Crystal & System & Theory & Remark & Zn 2p3/2 binding energy (referenced to the vacuum level of the adsorbate-free surface, calibrated to one measured line) [eV] \\
\hline
hydroxyl-covered wurtzite-type ZnO(0001) bearing 5.6 bridge-bonded OH groups per square nanometer & surface Zn atom (bonded to 3 O, and to C of the adsorbate; 1.0 Å below the adsorbate-free surface's top heavy atom) beside reacted ZnEt2 (split into C2H5Zn (on O) and C2H5 (on Zn)), coverage 0.92 per nm² & HSE06 ΔSCF on r2SCAN+rVV10 geometries & its lab check passed, but had no case like this; the slab has an unscreened polarization field; the slab's own field lowers the top's lines by roughly 0.2 eV against the substrate's; its calibration, in a metal, may not carry over; other products may be lower & 1023.99 \\